First-principles data

orthorhombic CuCs2Sb in Cmcm, (100) face by r2SCAN+rVV10 => E_vac − E_VBM (semilocal DFT) 1.52 eV, electron affinity χ from a semilocal functional 0.14 eV
orthorhombic TiCaN2 in Pmmn, (001) face, against: water by r2SCAN => E_vac − E_VBM (semilocal DFT) 3.11 eV, electron affinity χ from a semilocal functional 2.02 eV
CsAsF6 in P3m1, (11-20) surface, atoms: as cut by r2SCAN => E_vac − E_VBM (semilocal DFT) 9.79 eV, electron affinity χ from a semilocal functional 2.83 eV
vacancy-ordered double perovskite Cs2PdBr6 in Fm-3m, (111) surface by r2SCAN => E_vac − E_VBM (semilocal DFT) 6.28 eV, electron affinity χ from a semilocal functional 5.31 eV